Computed values

compound	symmetry	case	method	remark	result
SrRh2SiGe	P4/nmm	(110) surface, 8.5 Å film	HSE06	-	electronic density of states near the Fermi level (within about 0.2 eV) 0.350 states/eV per atom
LiMoOsAl	F-43m	(1 1 0)-oriented surface, thickness t = 4.3 Å	MS-PBEl	-	electronic density of states near the Fermi level (within about 0.2 eV) 0.911 states/eV per atom
SrPdAuAs2	P4/nmm	(1 0 0)-oriented surface, thickness t = 4.5 Å	r²SCAN	doubtful	electronic density of states near the Fermi level (within about 0.2 eV) 0.353 states/eV per atom
TaWMo2P4	P3m1	(11-20)-oriented surface, thickness t = 4.8 Å	PBEsol	-	electronic density of states near the Fermi level (within about 0.2 eV) 0.423 states/eV per atom
Nb5Pd4As4	-	slab cut parallel to the (110) plane, with a thickness of about 7 Å	OFR2	-	electronic density of states near the Fermi level (within about 0.2 eV) 0.456 states/eV per atom
La6PS5	C2/m	(0 1 0)-oriented surface, thickness t = 12.4 Å	r²SCAN	doubtful	electronic density of states near the Fermi level (within about 0.2 eV) 0.405 states/eV per atom
V5MoMn4	P4/mmm	(1 0 1)-oriented surface, thickness t = 11.3 Å	OFR2	-	electronic density of states near the Fermi level (within about 0.2 eV) 0.768 states/eV per atom
Pt4NiCu4	-	slab cut parallel to the (001) plane, around 7 Å in thickness, indices relative to the ordered structure's axes, outermost Cu exchanged for Li	PBEsol	-	electronic density of states near the Fermi level (within about 0.2 eV) 0.919 states/eV per atom
MoRh3Al2	P4/mmm	(1 1 0)-oriented surface, thickness t = 4.0 Å	PBEsol	doubtful	electronic density of states near the Fermi level (within about 0.2 eV) 1.011 states/eV per atom
In2AlSb3	Cm	-	PBEsol	-	electronic density of states near the Fermi level (within about 0.2 eV) 0.409 states/eV per atom
BaCaPt2Ga2	P-3m1	(11-20)-oriented surface, thickness t = 8.8 Å	MS0	-	electronic density of states near the Fermi level (within about 0.2 eV) 0.506 states/eV per atom
Ag5Se	P-62m	-	LDA	-	electronic density of states near the Fermi level (within about 0.2 eV) 0.146 states/eV per atom
LiCeCu2P2	P-3m1	-	HSEsol	-	electronic density of states near the Fermi level (within about 0.2 eV) 0.035 states/eV per atom; degree of spin polarisation around EF 7.89 %; largest on-site spin moment 0.974 Bohr magnetons
Ba2Ca3Ag2	C2/m	(1 1 0)-oriented surface, thickness t = 12.6 Å	r2SCAN+SOC	-	electronic density of states near the Fermi level (within about 0.2 eV) 0.957 states/eV per atom
CoCu2	P2/m	(110) surface, 8.5 Å film	r²SCAN	-	electronic density of states near the Fermi level (within about 0.2 eV) 0.516 states/eV per atom; degree of spin polarisation around EF -40.72 %; largest on-site spin moment 2.000 Bohr magnetons
RuFeIr3	-	slab cut parallel to the (001) plane, around 10 Å in thickness, indices relative to the ordered structure's axes, outermost Ir exchanged for Co	vdW-DF-C09	-	electronic density of states near the Fermi level (within about 0.2 eV) 1.449 states/eV per atom; degree of spin polarisation around EF -3.72 %; largest on-site spin moment 1.837 Bohr magnetons
FeCoNi2	P-3m1	-	HSE06	doubtful: the run may have ended in a false, metastable or unconverged electronic or spin state	electronic density of states near the Fermi level (within about 0.2 eV) 0.479 states/eV per atom; degree of spin polarisation around EF -55.16 %
Co3Ni	R-3m	(11-20)-oriented surface, thickness t = 3.7 Å	PBEsol	-	electronic density of states near the Fermi level (within about 0.2 eV) 1.491 states/eV per atom; degree of spin polarisation around EF -77.25 %; largest on-site spin moment 1.929 Bohr magnetons
Ti3MoAl2	P-3m1	(10-10) surface, 7.7 Å film	HSE06	-	electronic density of states near the Fermi level (within about 0.2 eV) 0.549 states/eV per atom
ZrWMoN2	Cc	(010) surface, 7.8 Å film	r2SCAN+SOC	-	electronic density of states near the Fermi level (within about 0.2 eV) 0.466 states/eV per atom
Sc2IrAl	P4/mmm	(1 1 0)-oriented surface, thickness t = 7.0 Å	BEEF-vdW	-	electronic density of states near the Fermi level (within about 0.2 eV) 0.692 states/eV per atom
NaCl-type NpS	-	(0 0 1)-oriented surface, thickness t = 8.1 Å	LDA	doubtful: the cell isn't fully relaxed	electronic density of states near the Fermi level (within about 0.2 eV) 3.665 states/eV per atom; degree of spin polarisation around EF 88.77 %; largest on-site spin moment 3.340 Bohr magnetons
Ta3Mo4	I4/mmm	(0 0 1)-oriented surface, thickness t = 11.2 Å	PBEsol	-	electronic density of states near the Fermi level (within about 0.2 eV) 1.553 states/eV per atom
ScNbGe	P4/nmm	(0 0 1)-oriented surface, thickness t = 7.4 Å	r2SCAN+SOC	-	electronic density of states near the Fermi level (within about 0.2 eV) 0.791 states/eV per atom